Computed values

an O vacancy near the interface of orthorhombic Hf0.5Zr0.5O2(100) on amorphous SiO2, 0.7 Å into the orthorhombic Hf0.5Zr0.5O2 from interface 1, total charge 0, reaction: the O vacancy + H2 → 2 H on its cations
functional: RPBE
remark: one path at one site in one model; the H2 is bound to the site; a doubtful saddle; no saddle lies above both ends; more than one step, with one saddle converged; not checked against measurements
E<sub>TS</sub> − E<sub>FS</sub>: 1.82 eV